Calculated properties

| formula | symmetry | case | method | average volume per atom [Å3/atom] |
|---|---|---|---|---|
| InGa7P5As3 | #8 | -1% uniaxial strain along [010] | MACE-MPA-0 (machine-learned potential) | 22.5 |